Calculated properties

According to RPBE, Zr substituting for Ir at the Σ5 (310)[001] symmetric tilt grain boundary in CsCl-type IrAl (one solute atom per 0.85 nm²) (remark: not checked against measurements) has a ΔE_seg for the lowest-energy segregation site, bulk IrAl substitutional reference (negative = attractive) of -2.56 eV.